DFT results

Compound & Theory & Remark & Electron barrier [eV] & Hole barrier [eV] \\
\hline
monolayer PtTe2 on Bi(01-12) & r2SCAN+rVV10 with HSE06 band edges & this method failed a lab check: a barrier's change between two contacts, against spectra & 0.578 & 0.074 \\
β-Mn-type Mo$_3$Al$_2$C (100)/chalcopyrite magnesium germanium arsenide (110) contact & r2SCAN+rVV10 with HSE06 band edges & this method failed a lab check: a barrier's change between two metals on one substrate & 0.83 & 0.68 \\